DFT results

bare Ru(0001) versus amorphous SiO2 with 4.1 OH per nm², initial uptake of WF6 with no inhibitor, precursor at 10 Pa | transition-state theory on rev-vdW-DF2//r²SCAN+rVV10 (no better than guessing on published processes) (remark: this method missed its lab check on sticking probabilities; first steps on ideal surfaces, not a film's selectivity; one patch of a glass that a learned potential made; the limits are for a further step that takes 1 s or no time; the slab has a lower form; this approach missed its lab check on selectivity; uptake on Ru(0001) may be too high) | minimum log10 ratio of the uptake rate on Ru(0001) to that on SiO2 at 250 °C: -1.4 | minimum log10 ratio of the uptake rate on Ru(0001) to that on SiO2 at 400 °C: -3.7 | minimum log10 ratio of the uptake rate on Ru(0001) to that on SiO2 at 550 °C: -5.1 | log10(uptake rate on Ru(0001) / uptake rate on SiO2) at 250 °C, upper limit: 7.0 | log10(uptake rate on Ru(0001) / uptake rate on SiO2) at 400 °C, upper limit: 6.0 | log10(uptake rate on Ru(0001) / uptake rate on SiO2) at 550 °C, upper limit: 5.1